{"compound": "cristobalite-like GeSe2", "space_group": "I-42d", "system": "Mo_{Ge}", "method": "r2SCAN+rVV10", "distance from the Mo atom to its nearest neighbour, Se (charge +2) [Å]": 2.34, "displacement of the Mo atom from the lattice site (charge +2) [Å]": 0.03, "distance from the Mo atom to its nearest neighbour, Se (charge +1) [Å]": 2.37, "displacement of the Mo atom from the lattice site (charge +1) [Å]": 0.02, "distance from the Mo atom to its nearest neighbour, Se (charge -1) [Å]": 2.40, "displacement of the Mo atom from the lattice site (charge -1) [Å]": 0.01}